Calculated properties

formula	space group	case	functional	remark	density of states within about 0.4 eV of the Fermi level [states/eV per atom]
Ta2NbWS8	No. 156	neutral tungsten vacancy (V_W), 48-atom cell	HSE06	doubtful: the cells may differ in a second way, such as a distortion that only some of them made, so their differences needn't come from the stated change	0.473